Simulation summary

compound  space group  case  method  remark  result
Mo3W2S2Se8  Cm  freestanding sheet, 2 ML  PET-MAD-S 1.6+D3(BJ) (machine-learned potential)  -  energy of cleavage 0.5 J/m²
In2Ti4Hf2C  I4/mmm  (101) surface plane, slab thickness = 14.7 Å  r²SCAN  doubtful: the cells may differ in a second way, such as a distortion that only some of them made, so their differences needn't come from the stated change  surface energy γ 1.7 J/m²
Y4C2Te  R-3m  (11-20) surface plane, slab thickness = 7.4 Å  HSE06  doubtful: it includes the strain energy of another functional's geometry  surface energy γ 1.0 J/m²
UNiO4  Imma  neutral U vacancy, 24-atom cell  TASK  doubtful: the moment doesn't fit the electron count, so bands are partly filled on this k-mesh  net spin magnetisation per cell 4.602 μ_B; highest spin moment of any atom 1.025 μ_B
LuBiO4  P2/c  (001) surface, 5.4 Å film  GGA-PBEsol  -  surface energy γ 1.1 J/m²
W3V2N5  Cm  -  r²SCAN  -  unit cell dimension a 7.390 Å; cell length b 2.824 Å; unit-cell parameter c 9.629 Å
Tl2MgSiTe3Se  Cm  -  AM05  -  hole effective mass (harmonic mean over directions) 0.446 m_0; mixing energy relative to MgTl2SiTe4 and MgTl2SiSe4 in the I-42m structure 3.987 meV per atom
Sn2Cu4Sr  I4/mcm  (101) surface plane, slab thickness = 8.4 Å  GGA-PBEsol  -  work function Φ 3.9 eV
Ca2Cu3ZnGa4  P-4m2  neutral Ga vacancy (site 1 of 3), 30-atom cell  r²SCAN+D3(BJ)  -  mean density of states in a window of roughly ±0.4 eV centred on EF 0.410 states/eV per atom
La2RuNi3Si4  P-4m2  Pd substituting for Ru, 1 in 4  AM05  doubtful: it includes the strain energy of another functional's geometry  ΔE_sub -0.1 eV
NbZrN  P4/nmm  -  r²SCAN  -  mean atomic volume 14 Å³/atom
Sc2CrC2  C2/m  Lu substituting for Sc (4-fold site), 1 in 12  r²SCAN  -  mean density of states in a window of roughly ±0.4 eV centred on EF 0.553 states/eV per atom
Ti2Ir  I4/mmm  -  LDA  -  mean density of states in a window of roughly ±0.4 eV centred on EF 0.568 states/eV per atom
CuCa2O2Cl2  I4/mmm  (100) surface plane, slab thickness = 9.6 Å  MACE-MPA-0 (machine-learned potential)  -  surface energy γ 0.8 J/m²
ZnMgO2  Pmma  gallium-for-zinc substitution (Ga_Zn) (site 1 of 2), 1 in every 8 substituted  r²SCAN  -  ΔE_sub 1.8 eV
SrO3  Aea2  (010) surface, 12.9 Å film  LDA  -  ionization potential (IP) 4.5 eV
Bi2NdLi3  P-3m1  (10-10) surface plane, slab thickness = 4.0 Å  r²SCAN  -  work function Φ 3.4 eV
VTa8  I4/mmm  (100) surface plane, slab thickness = 9.7 Å  r²SCAN+SOC  -  mean density of states in a window of roughly ±0.2 eV centred on EF 0.866 states/eV per atom
Ga5In3Se4S4  P1  neutral oxygen interstitial (O_i), 32-atom supercell, referenced to the pure elements  SevenNet-0 (machine-learned potential)  doubtful: it includes the strain energy of another functional's geometry  formation energy E_f -1.2 eV
orthorhombic NiTiSi  -  neutral titanium vacancy defect (Vac_Ti), 24-atom supercell, referenced to the pure elements  r²SCAN+rVV10  -  formation energy E_f 3.9 eV
IrMgO4  Pnc2  sulfur-for-oxygen substitution (S_O) (next to 2 Ir and 1 Mg), 1 in every 16 substituted  vdW-DF2  doubtful: it includes the strain energy of another functional's geometry  ΔE_sub 2.2 eV
MoTa2N3  Pmc2_1  (010) surface plane, slab thickness = 8.9 Å  PET-MAD-S 1.6 (machine-learned potential)  -  surface energy γ 3.0 J/m²
Au8Ca3Si3  P-1  neutral silicon vacancy defect (Vac_Si) (5-fold site), supercell of 28 atoms  vdW-DF-C09  -  mean density of states in a window of roughly ±0.4 eV centred on EF 0.341 states/eV per atom
Zr5Ru6Al  Immm  neutral Zr vacancy (site 1 of 3), 24-atom cell, from the pure elements  GGA-PBEsol  -  formation energy E_f 4.8 eV